Crystal & Space group & Theory & VB spin splitting [meV] & Valence-band spin-splitting constant [eV Å] & Conduction-band spin splitting Δ$_{c}$ [meV] & Spin-splitting coefficient α$_{CB}$ [eV Å] \\
\hline
TlSrF5 & C2/c & r²SCAN + spin-orbit coupling & 0.00 & 0.00 & 0.00 & 0.00 \\
Pb$_{3}$(AsO$_{4}$)$_{2}$ & P2$_{1}$/c, #14 & r²SCAN + spin-orbit coupling & 0.00 & 0.00 & 0.00 & 0.00 \\